Calculated properties

[ωB97X-D3(BJ)] gaseous AlMe3(OMe2)⁺, doublet, cation of: (dimethyl ether)trimethylaluminium: center-to-ligand d_min(Al–C) = 1.933 Å, max. central atom-ligand distance d(Al-C) = 2.350 Å, Al–O distance = 1.883 Å, smallest angle between two Al–C bonds at the same Al atom = 99 degrees, largest carbon–aluminum–carbon bond angle = 134 degrees, smallest C–Al–O bond angle = 97 degrees
[ωB97X-D3(BJ)] gaseous AlMeEt⁺, singlet, cation of: ethyl(methyl)aluminium: center-to-ligand d_min(Al–C) = 1.907 Å, max. central atom-ligand distance d(Al-C) = 1.918 Å, ∠C–Al–C = 178 degrees
[ωB97X-D3(BJ)] gaseous AlMe2Et, name: ethyldimethylaluminium: center-to-ligand d_min(Al–C) = 1.956 Å, max. central atom-ligand distance d(Al-C) = 1.961 Å, smallest angle between two Al–C bonds at the same Al atom = 119 degrees, largest carbon–aluminum–carbon bond angle = 120 degrees
[ωB97X-D3(BJ)] gaseous AlMe(OSiMe3)⁺, singlet, rearranged, cation of: methyl(trimethylsiloxo)aluminium: shortest Al–C distance = 1.902 Å, Al–O distance = 1.687 Å
[ωB97X-D3(BJ)] gaseous Al(C5Me5)Me2, name: dimethyl(pentamethylcyclopentadienyl)aluminium: center-to-ligand d_min(Al–C) = 1.972 Å, max. central atom-ligand distance d(Al-C) = 2.284 Å, ∠C–Al–C = 109 degrees, C-Al-C5Me5 angle = 126 degrees
[PBE0-D3(BJ)] gaseous AlMe2(CF3): min. d(Al-C) (central atom–ligand) = 1.941 Å, maximum centre–ligand Al–C bond distance = 2.036 Å, q_IAO of the central Al = 1.13 e, atoms-in-molecules (AIM) charge of the central Al atom = 2.30 e
[ωB97X-D3(BJ)] gaseous AlMe2(OCH2CF3)⁺, doublet, rearranged, cation of: dimethyl(2,2,2-trifluoroethoxo)aluminium: shortest Al–C distance = 1.929 Å, Al–O distance = 1.703 Å
[PBE0-D3(BJ)] gaseous AlH2Cp: minimum centre–ligand Al–C bond length = 2.239 Å, longest Al–C coordination bond length at the Al centre = 2.339 Å, bond length between the central Al atom and the ligand H atom = 1.589 Å, q_IAO(Al) of the central atom = 0.85 e, QTAIM charge on the central Al atom = 2.27 e